First-principles data

When gaseous AuCl(NH3) (name: amminechlorogold) is calculated with ωB97M-V//ωB97X-D3(BJ), the Au 6s character of the excess-electron orbital in the fragmented anion is 67 %, the Cl 3p character of the excess-electron orbital in the fragmented anion is 17 %, the Au 5d character of the excess-electron orbital in the fragmented anion is 4 %, the portion of the attached electron's MO in the fragmented anion not spanned by the occupied free-atom shells is 10 % and the square root of the mean-square radius of the fragmented anion's excess-electron orbital is 2.1 angstrom.